Calculated properties

formula; space group; system; method; result
PtCo4Mn; P2/m; -; GGA-PBEsol; "density of states within about 0.2 eV of the Fermi level 0.962 states/eV per atom; spin polarisation near the Fermi level -44.37 %; largest spin moment on one atom 2.778 μB"
CaMgAuSi2; I-4m2; -; r²SCAN; "density of states within about 0.2 eV of the Fermi level 0.197 states/eV per atom; shear modulus (Hill average) 51.15 GPa; Young's modulus (Hill average) 126.6 GPa; elastic constant C11 141.2 GPa; elastic constant C12 40.78 GPa; elastic constant C13 47.71 GPa"
CrTaTi; Imma; -; HSEsol; density of states within about 0.2 eV of the Fermi level 0.573 states/eV per atom
GaLiLa; P63/mmc; -; HSE; density of states within about 0.2 eV of the Fermi level 0.665 states/eV per atom
SnTi3; Pm-3m; -1.2% biaxial strain in the (110) plane; LDA; "density of states within about 0.2 eV of the Fermi level 1.430 states/eV per atom; energy relative to the unstrained cell 3.674 meV/atom; mean in-plane stress, positive in tension -2.944 GPa"
Pd2ZrMg; Cmmm; -; GGA-PBEsol; density of states within about 0.2 eV of the Fermi level 0.608 states/eV per atom
AlNaSi; P4/nmm; -; r2SCAN+rVV10; density of states within about 0.2 eV of the Fermi level 0.106 states/eV per atom
rock-salt InP; -; -1.5% biaxial strain in the (001) plane; GGA-PBEsol; "density of states within about 0.2 eV of the Fermi level 0.510 states/eV per atom; mean Fermi velocity 7.560 10⁵ m/s; energy relative to the unstrained cell 5.462 meV/atom; mean in-plane stress, positive in tension -2.995 GPa"